DFT results

formula  system  functional  remark  electronic energy of the singlet relative to the triplet [eV]
gaseous TiCl2(NH3)  name: amminedichlorotitanium  ωB97M-V//ωB97X-D3(BJ)  the singlet is spin-contaminated, so the true gap is probably about twice this  0.33
gaseous Rh(MeCp)  name: (methylcyclopentadienyl)rhodium  ωB97M-V//ωB97X-D3(BJ)  the singlet is spin-contaminated, so the true gap is probably about twice this  0.25
gaseous WH5⁺  triplet, rearranged, cation of: tungsten pentahydride  B2GP-PLYP-D3(BJ)//ωB97X-D3(BJ)  -  0.16
gaseous RhO⁻  triplet, anion of: rhodium monoxide  ωB97M-V//ωB97X-D3(BJ)  the singlet is spin-contaminated, so the true gap is probably about twice this  0.33